Simulation summary

Ti(N(CH3)2)2(C2H5)Cl adsorbed on Al-terminated Al3Ti(110) by rev-vdW-DF2 -> minimum adsorbate–surface Ti–Al distance 2.80 angstrom, d$_{min}$(Ti_ads-Ti_surf) 2.86 angstrom, minimum adsorbate–surface C–Al distance 2.43 angstrom, minimum adsorbate–surface N–Al distance 1.96 angstrom, minimum adsorbate–surface Cl–Al distance 2.44 angstrom, longest titanium-carbon bond length in the adsorbate 2.52 angstrom
Ti(C$_{2}$H$_{4}$)Br$_{3}$ adsorbed on the Al-terminated (110) surface of γ-TiAl by rev-vdW-DF2 -> minimum adsorbate–surface Ti–Al distance 2.71 angstrom, d$_{min}$(Ti_ads-Ti_surf) 2.76 angstrom, minimum adsorbate–surface Br–Al distance 2.49 angstrom, minimum adsorbate–surface C–Al distance 2.05 angstrom, longest titanium-bromine bond length in the adsorbate 2.69 angstrom, d_Ti–C of the adsorbed species 2.39 angstrom